{"formula": "NaAs", "sg": "F-43m", "xc": "BLYP", "average DOS within approximately ±0.2 eV of the Fermi level [states/eV per atom]": 2.444, "mean carrier speed at the Fermi energy [10⁵ m/s]": 2.215, "relative total energy (P212121 phase taken as zero) [meV/atom]": 944.3}
{"formula": "1T-TiSe2", "case": "-1% (0001) biaxial strain", "xc": "r²SCAN+D3(BJ)", "average DOS within approximately ±0.2 eV of the Fermi level [states/eV per atom]": 0.243, "mean carrier speed at the Fermi energy [10⁵ m/s]": 3.598, "strain energy Es [meV/atom]": 2.281, "mean in-plane normal stress in the tension-positive convention [GPa]": -1.548}
{"formula": "InBN2", "sg": "P-6m2", "xc": "optB88-vdW", "average DOS within approximately ±0.2 eV of the Fermi level [states/eV per atom]": 0.109}
{"formula": "ordered NiGe0.25Si0.75", "sg": "R3", "case": "+0.5% (0001) biaxial strain", "xc": "DFT-PBEsol", "average DOS within approximately ±0.2 eV of the Fermi level [states/eV per atom]": 0.338, "strain energy Es [meV/atom]": 0.473, "mean in-plane normal stress in the tension-positive convention [GPa]": 1.286}
{"formula": "PbCdSnTe4", "sg": "R3m", "case": "-1.5% uniaxial deformation along [0001]", "xc": "DFT-PBE", "average DOS within approximately ±0.2 eV of the Fermi level [states/eV per atom]": 0.557}
{"formula": "InScMn2O6", "sg": "P-3m1", "xc": "LAK", "average DOS within approximately ±0.2 eV of the Fermi level [states/eV per atom]": 0.079, "spin polarisation of the electronic states near the Fermi level [%]": 100, "largest local spin magnetic moment μ_spin [Bohr magnetons]": 3.738}
{"formula": "Ru4GeSi", "sg": "P-6m2", "xc": "PW91", "average DOS within approximately ±0.2 eV of the Fermi level [states/eV per atom]": 1.308, "spin polarisation of the electronic states near the Fermi level [%]": -33.52, "largest local spin magnetic moment μ_spin [Bohr magnetons]": 0.577}
{"formula": "SnSi3C2Ge2", "sg": "Pmm2", "case": "+3% biaxial (001) strain at constant perpendicular cell length", "xc": "DFT-r2SCAN", "average DOS within approximately ±0.2 eV of the Fermi level [states/eV per atom]": 0.223, "mean in-plane normal stress in the tension-positive convention [GPa]": 6.308}
{"formula": "Bi2Te", "sg": "P4/nmm", "case": "under 2 GPa", "xc": "DFT (LDA)", "average DOS within approximately ±0.2 eV of the Fermi level [states/eV per atom]": 0.578}
{"formula": "NiCu", "sg": "P-6m2", "xc": "DFT-r2SCAN", "remark": "doubtful", "average DOS within approximately ±0.2 eV of the Fermi level [states/eV per atom]": 1.188}
{"formula": "NiCu5Al2", "sg": "R-3m", "case": "-1% biaxial strain in the (11-20) plane", "xc": "DFT-PBEsol", "average DOS within approximately ±0.2 eV of the Fermi level [states/eV per atom]": 0.310, "strain energy Es [meV/atom]": 2.535, "mean in-plane normal stress in the tension-positive convention [GPa]": -3.273}
{"formula": "Nb2Co3Ag", "sg": "R-3m", "xc": "DFT (LDA)", "average DOS within approximately ±0.2 eV of the Fermi level [states/eV per atom]": 1.925, "spin polarisation of the electronic states near the Fermi level [%]": -21.61, "largest local spin magnetic moment μ_spin [Bohr magnetons]": 1.086}
{"formula": "ordered Sn0.1Si0.4Ge0.5", "sg": "R3m", "case": "ε = +1.6% along [0001], all other strain components zero", "xc": "DFT-PBEsol", "average DOS within approximately ±0.2 eV of the Fermi level [states/eV per atom]": 0.080, "strain energy Es [meV/atom]": 2.562, "stress along the uniaxial loading direction (positive for tension) [GPa]": 2.354}
{"formula": "rock-salt GaAs", "xc": "PBE+D3(BJ)", "average DOS within approximately ±0.2 eV of the Fermi level [states/eV per atom]": 0.549, "mean carrier speed at the Fermi energy [10⁵ m/s]": 9.668}
{"formula": "ordered TiGa0.5Al0.5", "sg": "Cmmm", "xc": "DFT (LDA)", "average DOS within approximately ±0.2 eV of the Fermi level [states/eV per atom]": 0.841, "mean carrier speed at the Fermi energy [10⁵ m/s]": 3.196}
{"formula": "PtAuIn4", "sg": "R-3m", "case": "+1.5% biaxial strain in the (0001) plane", "xc": "DFT-PBEsol", "average DOS within approximately ±0.2 eV of the Fermi level [states/eV per atom]": 0.358, "strain energy Es [meV/atom]": 3.305, "mean in-plane normal stress in the tension-positive convention [GPa]": 1.737}
{"formula": "Heusler TiCo2Sn", "sg": "Fm-3m", "xc": "DFT-PBEsol", "remark": "doubtful", "average DOS within approximately ±0.2 eV of the Fermi level [states/eV per atom]": 0.422, "spin polarisation of the electronic states near the Fermi level [%]": 35.22}
{"formula": "FeB-type YCu", "sg": "Pnma", "xc": "DFT-r2SCAN", "average DOS within approximately ±0.2 eV of the Fermi level [states/eV per atom]": 0.661}
{"formula": "Fe5Pt3Ni2", "sg": "P4/mmm", "case": "-4.5% (100) biaxial strain", "xc": "DFT-PBEsol", "average DOS within approximately ±0.2 eV of the Fermi level [states/eV per atom]": 0.872, "spin polarisation of the electronic states near the Fermi level [%]": -49.45, "largest local spin magnetic moment μ_spin [Bohr magnetons]": 2.702, "mean in-plane normal stress in the tension-positive convention [GPa]": -21.20}
{"formula": "HfB2", "sg": "P6/mmm", "case": "in the unit cell of TaB2", "xc": "vdW-DF-cx", "average DOS within approximately ±0.2 eV of the Fermi level [states/eV per atom]": 0.098}
{"formula": "NbMoS4", "sg": "P2/m", "xc": "DFT (LDA)", "average DOS within approximately ±0.2 eV of the Fermi level [states/eV per atom]": 0.489}
{"formula": "MgAl2", "sg": "Fd-3m", "xc": "DFT-PBEsol", "average DOS within approximately ±0.2 eV of the Fermi level [states/eV per atom]": 0.347}
{"formula": "PbRuO3Se", "sg": "Amm2", "xc": "DFT-PBE", "average DOS within approximately ±0.2 eV of the Fermi level [states/eV per atom]": 0.552, "spin polarisation of the electronic states near the Fermi level [%]": 24.18, "largest local spin magnetic moment μ_spin [Bohr magnetons]": 0.928}
{"formula": "Ga3NAs2", "sg": "P3m1", "case": "+0.5% uniaxial deformation along [0001]", "xc": "PBE+D4", "average DOS within approximately ±0.2 eV of the Fermi level [states/eV per atom]": 0.106}
{"formula": "MgSc2Ga2", "sg": "P4/mbm", "case": "+1.5% biaxial (001) strain at constant perpendicular cell length", "xc": "DFT (LDA)", "average DOS within approximately ±0.2 eV of the Fermi level [states/eV per atom]": 0.732}
{"formula": "NiAl2", "sg": "I4/mmm", "xc": "WC", "average DOS within approximately ±0.2 eV of the Fermi level [states/eV per atom]": 0.266, "mean carrier speed at the Fermi energy [10⁵ m/s]": 7.917}
{"formula": "Ni2AuSn", "sg": "P4/mmm", "case": "+1.2% (001) biaxial strain", "xc": "DFT (LDA)", "average DOS within approximately ±0.2 eV of the Fermi level [states/eV per atom]": 0.493, "mean carrier speed at the Fermi energy [10⁵ m/s]": 4.321, "strain energy Es [meV/atom]": 1.444, "mean in-plane normal stress in the tension-positive convention [GPa]": 1.248}
{"formula": "ordered W0.5Mo0.5N", "sg": "Pmma", "xc": "LAK", "average DOS within approximately ±0.2 eV of the Fermi level [states/eV per atom]": 0.405}
{"formula": "bcc Au", "xc": "DFT-PBE", "average DOS within approximately ±0.2 eV of the Fermi level [states/eV per atom]": 0.294, "mean carrier speed at the Fermi energy [10⁵ m/s]": 13.69, "elastic stiffness constant C11 [GPa]": 134.1, "elastic stiffness constant C12 [GPa]": 143.8, "elastic stiffness constant C44 [GPa]": 55.90}
{"formula": "Fe3Cu3Se4", "sg": "Cm", "xc": "DFT-PBEsol", "average DOS within approximately ±0.2 eV of the Fermi level [states/eV per atom]": 0.678, "spin polarisation of the electronic states near the Fermi level [%]": -34.21, "largest local spin magnetic moment μ_spin [Bohr magnetons]": 2.180}
{"formula": "B3N2P", "sg": "P3m1", "xc": "DFT (LDA)", "average DOS within approximately ±0.2 eV of the Fermi level [states/eV per atom]": 0.055}
{"formula": "CdPd2", "sg": "Fd-3m", "xc": "DFT (LDA)", "remark": "doubtful", "average DOS within approximately ±0.2 eV of the Fermi level [states/eV per atom]": 0.611}